{"compound": "monoclinic LaCeCu2O2Te2", "space_group": "Pm, No. 6", "method": "r2SCAN", "energy above the hull (EAH) [meV/atom]": 12, "cohesive energy per atom [eV atom⁻¹]": 5.29, "density ρ [g/cm³]": 7.11, "SOC-corrected formation energy [eV atom⁻¹]": -2.046}
{"compound": "tetragonal Mg2In9Sn", "space_group": "P4/mmm, No. 123", "method": "r2SCAN", "energy above the hull (EAH) [meV/atom]": 59}
{"compound": "AgSnP14", "space_group": "Pnma", "method": "r2SCAN", "energy above the hull (EAH) [meV/atom]": 19}
{"compound": "Ti2MnGa", "space_group": "P4/mmm", "method": "r2SCAN", "energy above the hull (EAH) [meV/atom]": 18}
{"compound": "monoclinic Rb8Br3Cl4", "space_group": "C2/m, No. 12", "method": "r2SCAN+rVV10", "energy above the hull (EAH) [meV/atom]": 32, "cohesive energy per atom [eV atom⁻¹]": 3.07, "density ρ [g/cm³]": 2.93}
{"compound": "Na4HoNp3N8", "space_group": "C2/m", "method": "r2SCAN", "energy above the hull (EAH) [meV/atom]": 0.0, "total density of states (TDOS) at E_F [per eV per atom]": 0.04, "bare linear specific-heat coefficient γ_b [mJ/(mol K²)]": 1.6, "density ρ [g/cm³]": 7.74, "SOC-corrected formation energy [eV atom⁻¹]": -1.182}
{"compound": "tetragonal Mg3In12Sn", "space_group": "P4/mmm, No. 123", "method": "r2SCAN", "energy above the hull (EAH) [meV/atom]": 48}
{"compound": "rhombohedral Ag2NpI6", "space_group": "R3, No. 146", "method": "r2SCAN+rVV10", "energy above the hull (EAH) [meV/atom]": 9}
{"compound": "monoclinic TiF2", "space_group": "Pc, No. 7", "method": "r2SCAN+U+rVV10", "energy above the hull (EAH) [meV/atom]": 348, "density ρ [g/cm³]": 3.93, "measured": "TiF2 (phase not stated): density = 3.79 g/cm³ (powder, 298 K)"}
{"compound": "monoclinic Cs3Y2NpTe6", "space_group": "C2/m, No. 12", "method": "r2SCAN+rVV10", "energy above the hull (EAH) [meV/atom]": 3}
{"compound": "orthorhombic YCoSi", "space_group": "Pnma, No. 62", "method": "r2SCAN", "energy above the hull (EAH) [meV/atom]": 51}
{"compound": "double perovskite La2CoFeO6", "space_group": "P2_1/c, No. 14", "method": "r2SCAN+U", "energy above the hull (EAH) [meV/atom]": 0.0, "density ρ [g/cm³]": 6.98}